DFT results

- ordered Sn<sub>0.2</sub>Si<sub>0.8</sub>C (P3m1, #156): LAK (remark: doubtful: it includes the strain energy of another functional's geometry) E<sub>f</sub> 0.05 eV atom⁻¹
- TiCuZnSn (Pmmm): HSE06 hybrid DFT E<sub>f</sub> -0.21 eV atom⁻¹
- BiIrS (P2<sub>1</sub>3, #198): DFT (PBEsol) E<sub>f</sub> -0.32 eV atom⁻¹
- SnCuCa (P4/nmm, #129): WC (remark: doubtful: it includes the strain energy of another functional's geometry) E<sub>f</sub> -0.47 eV atom⁻¹
- ordered ZrS<sub>0.25</sub>Te<sub>1.75</sub> (P3m1, #156): BEEF-vdW E<sub>f</sub> -0.85 eV atom⁻¹
- cesium lead bromide (CsPbBr<sub>3</sub>) (Cmcm, #63): r2SCAN meta-GGA E<sub>f</sub> -1.61 eV atom⁻¹
- InIrNb (P-62m, #189): r2SCAN meta-GGA E<sub>f</sub> -0.36 eV atom⁻¹
- LaCaS<sub>2</sub> (P4/mmm, #123): HSE06 hybrid DFT (remark: doubtful: it includes the strain energy of another functional's geometry) E<sub>f</sub> -2.29 eV atom⁻¹
- HfGaAl2 (I4/mmm): HSE06 hybrid DFT E<sub>f</sub> -0.47 eV atom⁻¹
- CdZn<sub>2</sub>Rh<sub>6</sub>Ba<sub>3</sub> (C2/m, #12): r2SCAN meta-GGA E<sub>f</sub> -0.31 eV atom⁻¹
- TeSe<sub>2</sub> (P4<sub>1</sub>2<sub>1</sub>2, #92): r2SCAN meta-GGA E<sub>f</sub> 0.11 eV atom⁻¹
- Ni<sub>2</sub>YMgSi<sub>2</sub> (P-3m1, #164): MS-PBEl (remark: doubtful: it includes the strain energy of another functional's geometry) E<sub>f</sub> -0.59 eV atom⁻¹
- HfW3S6Te2 (P3m1): vdW-DF3-opt2 E<sub>f</sub> -0.81 eV atom⁻¹
- AlCa<sub>3</sub>O (Pm-3m, #221): HSE06 hybrid DFT E<sub>f</sub> -1.29 eV atom⁻¹
- ScTiZn4Al2 (P4/mmm): DFT (PBEsol) E<sub>f</sub> -0.19 eV atom⁻¹
- CdPb<sub>5</sub>S<sub>6</sub> (C2/m, #12): DFT (PBEsol) E<sub>f</sub> -0.55 eV atom⁻¹
- ordered Sr<sub>0.5</sub>Ca<sub>0.5</sub>O (P4/mmm, #123): r2SCAN+D3(BJ)-ATM E<sub>f</sub> -3.11 eV atom⁻¹
- LaTi2Al4 (I4/mmm): r2SCAN meta-GGA E<sub>f</sub> -0.40 eV atom⁻¹
- ordered In<sub>0.75</sub>Al<sub>0.25</sub>P<sub>0.5</sub>Sb<sub>0.5</sub> (P3m1, #156): WC (remark: doubtful: it includes the strain energy of another functional's geometry) E<sub>f</sub> -0.13 eV atom⁻¹
- RhNi2Zn3 (P4/mmm): r2SCAN+rVV10 E<sub>f</sub> -0.32 eV atom⁻¹
- Zn<sub>2</sub>IrSr (R3m, #160): TM (remark: doubtful: it includes the strain energy of another functional's geometry) E<sub>f</sub> -0.16 eV atom⁻¹
- MgK<sub>2</sub>RbCsAs<sub>2</sub> (R3m, #160): r2SCAN meta-GGA E<sub>f</sub> -0.54 eV atom⁻¹
- CaGaAsO (P63mc): r2SCAN+D3(BJ)-ATM E<sub>f</sub> -1.82 eV atom⁻¹
- AlMo<sub>4</sub>SiN<sub>2</sub> (P-6m2, #187): rev-vdW-DF2 (remark: doubtful: it includes the strain energy of another functional's geometry) E<sub>f</sub> -0.26 eV atom⁻¹
- PN<sub>2</sub>Br<sub>5</sub> (P1, #1): rVV10 E<sub>f</sub> -0.42 eV atom⁻¹
- CdAg5 (F-43m): MACE-MPA-0 (machine-learned potential) E<sub>f</sub> 0.09 eV atom⁻¹
- Hf<sub>3</sub>Te<sub>5</sub>Se (R3, #146): r2SCAN+rVV10 E<sub>f</sub> -1.07 eV atom⁻¹
- Mn3Pb (P63/mmc): r2SCAN meta-GGA E<sub>f</sub> 0.14 eV atom⁻¹
- PdCu<sub>2</sub>Cr (P4/mmm, #123): MACE-MPA-0 (machine-learned potential) E<sub>f</sub> 0.08 eV atom⁻¹
- TaHfAsP (P6<sub>3</sub>mc, #186): DFT (PBEsol) E<sub>f</sub> -0.92 eV atom⁻¹
- MnW<sub>3</sub> (Fm-3m, #225): SevenNet-l3i5 (machine-learned potential) E<sub>f</sub> 0.18 eV atom⁻¹
- RbO2Cl (C2/c): DFT (PBEsol) E<sub>f</sub> -0.75 eV atom⁻¹